Simulation summary

wurtzite Al0.75Sc0.25N with 16.7% Gd on the cation sublattice, zero stress, single Al28Sc12Gd8N48 SQS, monodomain state; r2SCAN (remark: not checked against measurements); piezoelectric constant e33 2.26 C/m²; piezoelectric constant e31 -0.69 C/m²; piezoelectric constant e15 -0.31 C/m²; piezoelectric constant e31,f of a clamped film -2.05 C/m²
gaseous OsI4, name: osmium tetraiodide; ωB97X-D3(BJ); Os-I distance (center to ligand) 2.484 Å; smallest I-Os-I angle 109 degrees; largest I-Os-I angle 110 degrees